Computed values

The Ta-Mg pair (Ta(Hf)–Mg(Hf)) in hafnium zirconate (space group Pc, #7) (atomically ordered alloy, global-minimum geometry for each charge state q) was studied in DD-r2SCAN (remark: the supercell may bias an open shell's anisotropy; not checked against measurements), where its lowest principal value of the elastic dipole (positive if it expands the crystal) (charge 0) equals -5.8 eV, its middle principal value of the elastic dipole (positive if it expands the crystal) (charge 0) equals -3.5 eV and its highest principal value of the elastic dipole (positive if it expands the crystal) (charge 0) equals -1.0 eV.
dissociation of adsorbed HCl into adsorbed Cl and H on Si-terminated NiSi2(111) precovered with 5.2 Cl per nm² (supercell area of 1.15 nm²) was studied in r2SCAN+rVV10//rev-vdW-DF2 (remark: the same calculation in rev-vdW-DF2 missed its lab check on clean surfaces' barriers), where its activation barrier from the adsorbed reactant equals 0.37 eV, its reverse activation barrier from the separately adsorbed products equals 1.51 eV and its energy of the transition state less that on the clean surface, both relative to the gas equals -0.02 eV.
O trapped at a vacancy of Ni in NiSi (space group Pnma) (O next to 3 Si, including the vacancy's formation, O taken from O2 gas, removed Ni referred to the pure element) was studied in r²SCAN (remark: not checked against measurements), where its solution energy (without zero-point energy) equals -0.08 eV and its solution energy (with zero-point energy) equals -0.04 eV.
Within PBEsol on HSE06 geometries, a Ni atom occupying a Zr lattice site (Ni(Zr)) in monoclinic zirconium oxide (space group P21/c, #14) (charge 0, spin 1, about C1 symmetry, nucleus: O with 3 Zr at 2.05 to 2.20 Å, 4.08 Å from the atom with the most spin) (remark: a lower, rearranged state exists; not a gapped ground state in this method; the sign means little, as η is near 1) is found to have a quadrupole coupling eQVzz/h of ¹⁷O of 0.96 MHz.